First-principles data

At the DFT-HSE06 level, Cs2Na2Mg4Sb3As [I4mm] shows an elastic constant C13 of 9.64 GPa, an elastic constant C33 of 20.45 GPa, an elastic constant C44 of 3.74 GPa, a Poisson's ratio (Hill average) of 0.282, a longitudinal speed of sound in a polycrystal of 2.906 km/s and a transverse speed of sound in a polycrystal of 1.602 km/s.
At the DFT-PBEsol level, Hf3Au5 [P4/mmm] (at the lattice parameters of Ti3Au5) shows a reflectance at 589 nm of 45.99 %, a refractive index at 589 nm of 3.220, an extinction coefficient at 589 nm of 2.457, a refractive index at 193 nm of 1.971 and an extinction coefficient at 193 nm of 2.593.
At the BLYP level, Ni4Cu3In3 [P2/m] shows a density of states within about 0.2 eV of the Fermi level of 0.607 states/eV per atom.
At the DD-RSH-CAM level, CS14 [R-3m] shows a calculated smallest direct gap of 4.875 eV.
At the DFT-r2SCAN level, Au5Zn4Pb [P4/mmm] (at the lattice parameters of Au5Zn4Ge) shows a density of states within about 0.2 eV of the Fermi level of 0.252 states/eV per atom.
At the SevenNet-l3i5+D3(BJ) (machine-learned potential) level, BaBiLiSSe2 [Cmcm] shows a lowest optical phonon at the zone centre (negative if imaginary) of 35.01 cm⁻¹.
At the MS2 level, Ge4Si5C3 [Cm] (at a pressure of 4 GPa) shows a density of states within about 0.4 eV of the Fermi level of 0.259 states/eV per atom.
According to DFT-PBEsol, Hf2CoSi2 [C2/m] (-1.5% biaxial strain in the (001) plane) has a density of states within about 0.2 eV of the Fermi level of 0.588 states/eV per atom, an energy relative to the unstrained cell of 7.838 meV/atom and a mean in-plane stress, positive in tension of -5.610 GPa.